We ran r²SCAN on trigonal Ba3AgSb2O9 in #164 and found that its 5p-projected electron count per Sb site in the occupied bands is 1.1, its barycentre of the filled part of the Sb 5p band referenced to the Fermi energy is -5.40 eV, its 2p-projected electron count per O site in the occupied bands is 5.2 and its barycentre of the filled part of the O 2p band referenced to the Fermi energy is -2.79 eV.
When PdPt3Sb2 in C2/m is calculated with r²SCAN, the density of states at the Fermi energy is 0.34 per eV per atom.
We ran r²SCAN on Cu2Ag5Zn4 in C2/m and found that its N_3d(EF) of Cu in states/(eV·Cu atom) is 0.074, its N_4d(EF) of Ag in states/(eV·Ag atom) is 0.037 and its N_3d(EF) of Zn in states/(eV·Zn atom) is 0.006.
We ran r²SCAN on triclinic Na8CmO6 in #2 and found that its magnitude of the Cm spin magnetic moment with spin-orbit coupling is 5.44 Bohr magnetons and its net spin magnetisation including spin-orbit coupling is 5.87 μB per formula unit.
When SrMg2In4 in I4/mmm is calculated with r²SCAN, the modulus of rigidity is 11.2 GPa, the E is 30.7 GPa, the Poisson's ratio (μ) is 0.38, the volumetric mass density is 5.44 g cm⁻³, the B is 41.5 GPa and the universal anisotropy index (5G_V/GR + KV/KR − 6) is 3.2.
When monoclinic CuTcI6 in #12 is calculated with r2SCAN+rVV10, the Fermi-level density of states g(EF) in the presence of SOC is 0.41 per eV per atom.
When orthorhombic Sc3OsZn2 in #65 is calculated with r²SCAN, the EFG Vzz (Zn) is -0.44 ×10²¹ V/m², the EFG asymmetry (Zn) is 0.29, the abs(CQ) for Zn is 1.28 MHz and the Zn NQR frequency ν_NQR (highest line) is 0.379 MHz.
When orthorhombic CuAg2ZnGa in #44 is calculated with r²SCAN, the ωp is 7.25 eV, the Fermi velocity vF (rms) is 10.9 ×10⁵ m/s, the ρ·λ is 10.8 ×10⁻¹⁶ Ω m², the minimum plasma frequency is 6.85 eV, the largest principal plasma frequency is 7.96 eV and the resistivity–mean free path product along the best axis is 9.72 ×10⁻¹⁶ Ω m².